Computed values

HfSe$_{2}$ (#62); optPBE-vdW; ΔH$_{f}$ -1.11 eV atom⁻¹
SrPd2In (P63/mmc); SevenNet-l3i5 (machine-learned potential); ΔH$_{f}$ -0.65 eV atom⁻¹